We ran CCSD(T)//ωB97X-D3(BJ) on the gas-phase dissociative ionization e⁻ + 1,3,5-C6H3F3 → C6H3F2⁺ (SMILES Fc1c[c]cc(F)c1) + F + 2 e⁻ (parent molecule: 1,3,5-trifluorobenzene) and found that its thermodynamic threshold (T = 0 K) is 14.33 eV.
When an added F atom (bonded to 1 C at 1.43 Å; 0.7 Å into the amorphous SiO2 from the interface at the C face (000-1) of 4H-SiC) at a C dangling bond (backed by three Si) with added F (charge 0; at the interface at the C face (000-1) of 4H-SiC) in a stack of 4H-SiC/SiO2 heterostructure formed on the polar faces (model no. 3) is calculated with PBEsol ΔSCF on HSE06 geometries (remark: atoms' shifts narrowly missed their lab check; one small model of the interface), the F 1s core-level binding energy referenced to the VBM of 4H-SiC and calibrated against one experimental peak is 684.75 eV.
We ran r2SCAN+rVV10 on hydroxylated bixbyite In2O3(111) with a bridging OH coverage of 3.4 per nm², in which 2.3 OH per nm² have been replaced by F (A = 1.78 nm² per surface cell) (remark: from a provisional projection) and found that its baseline mean ICOHP per surviving In–O back bond, prior to modification, surface In that goes on to bond 1 added F is -3.46 eV and its final-state average ICOHP of the unbroken back bonds to O of surface In atoms having 1 added F neighbours is -3.50 eV.
When fcc Rh Σ5 (310)[001] symmetric tilt grain boundary with Mo segregant (solute coverage of 1.09 nm⁻²) is calculated with PBEsol (remark: the same calculation in r2SCAN missed its lab check), the most negative segregation energy among the sites, from the most stable site in bulk Rh (negative = attractive) is -0.20 eV.
When YCu2Si2 [I4/mmm] is calculated with PBEsol + Boltzmann transport (remark: the same calculation in r2SCAN missed its lab check), the ρ_a(373 K), phonon-limited is 12.3 micro-ohm cm, the phonon-limited electrical resistivity along c at 373 K is 11.5 micro-ohm cm and the phonon-limited electrical resistivity at 373 K, averaged over directions is 12.1 micro-ohm cm.
We ran ωB97M-V//ωB97X-D3(BJ) on gaseous BCl3(NCMe) (name: (acetonitrile)trichloroboron) and found that its Cl 3p character of the vertically ionized orbital is 100 % and its r_rms of the orbital vacated on vertical ionisation is 2.1 Å.
When the gas-phase dissociative electron attachment e⁻ + MgCl(NEt2) → Mg(NEt2) + Cl⁻ is calculated with r2SCAN-D4//ωB97X-D3(BJ) (remark: not checked against measurements), the thermodynamic threshold (T = 0 K) is 1.28 eV.
When phosphorus at the oxygen position (P_O) in monoclinic hafnium dioxide (O site surrounded by 3 Hf atoms averaging 2.08 Å away, m_tot(q = +5) = 0 μB, m_tot(q = +4) = 1 μB, q = +4 not in its ground-state configuration) is calculated with DD-r2SCAN (remark: it has rearranged away from the named sites; one charge is never the lowest (negative U); the host also self-traps holes; such values missed their lab check), the vertical optical emission energy, defect to valence band, charge +4 before capture is 0.85 eV and the vertical photoionisation energy for hole release from charge state +5 is 4.89 eV.
We ran ωB97M-V/SMD//B3LYP-D4 on Ge–Ge bond cleavage in the SiGe cluster model Ge(GeH3)(SiH3)(OH)-GeH3 by HF2⁻ in aqueous solution (direct mechanism with no adduct intermediate, 3 additional explicit waters, etchant concentration 1 mol/L) (remark: this method missed its lab check; ωB97M-V's barriers for Ge and SiGe are far above those from measured etch rates) and found that its gas-phase electronic term ΔE‡_gas of the Gibbs energy of activation at 25 °C is 70.9 kJ mol⁻¹, its continuum solvation term of the activation Gibbs energy ΔG‡ at 25 °C is 15.7 kJ mol⁻¹, its zero-point correction to the Gibbs free energy barrier at 25 °C is -4.1 kJ mol⁻¹, its thermal enthalpy correction to ΔG‡ (excluding ZPE) at 25 °C is 0.6 kJ mol⁻¹ and its entropy correction (-TΔS) to the Gibbs activation energy at 25 °C is 54.1 kJ mol⁻¹.
When a vacancy of In in CuAu-I ordered InGaAs2 [P-4m2] (net spin 2 μB at charge -1 and 1 μB at charge -2) is calculated with HSE06, the mass-weighted displacement ΔQ between charge states -1 and -2 is 3.31 amu^½ Å and the maximum atomic displacement between charge states -1 and -2 is 0.11 Å.
We ran optB88-vdW on rev-vdW-DF2 geometries on an ordered monolayer of the phosphonic acid C12H27O3P (R-PO(OH)2 → RPO3* + H2, R = dodecyl) on pristine Au(111) (3.92 molecules/nm², 2 per cell) (remark: this kind of calculation missed its lab check; such changes were mostly too negative; noisy by about 0.05 eV; without the herringbone reconstruction) and found that its work-function modification Δϕ due to the coating is 0.08 eV.
We ran HSE06-D3(BJ)//r2SCAN+rVV10 on the reaction O-H* + MoO2Br2 → O-MoOBr2(OH)* on Cu2O(100) with 5.6 bridging OH per 100 Å² (model for the native oxide on copper) (slab cell with a surface area of 1.43 nm²) (remark: r2SCAN+rVV10 missed its lab check on barriers; an electron probably moves on adsorption) and found that its activation barrier relative to the adsorbed state is 1.32 eV.